| formula | case | functional | displacement of In along the outward surface normal after 10.04 fs [angstrom] | displacement of In along the outward surface normal after 21.08 fs [angstrom] | displacement of In along the outward surface normal after 33.02 fs [angstrom] | displacement of In along the outward surface normal after 44.04 fs [angstrom] | displacement of In along the outward surface normal after 58.98 fs [angstrom] | displacement of In along the outward surface normal after 72.82 fs [angstrom] |
|---|---|---|---|---|---|---|---|---|
| bare bixbyite In2O3(111) | recoil ejection of In from the surface, PKA: In with 5 In–O bonds to the surface, depth from topmost atom: 0.87 Å, E_PKA = 15.89 eV, direction: outward normal, cell: 1.78 nm², temperature: 0 K, one trajectory | r2SCAN molecular dynamics | 0.51 | 1.05 | 1.59 | 2.03 | 2.56 | 3.01 |